Within MACE-MPA-0 (machine-learned potential), monoclinic CaPbSn2TeS3 (C2/m) (remark: doubtful: the cell and its end members may not have kept one structure) is found to have an energy relative to the composition-weighted average of CaPbSn2Te4 and CaPbSn2S4 in their Imma forms of 68.21 meV/atom.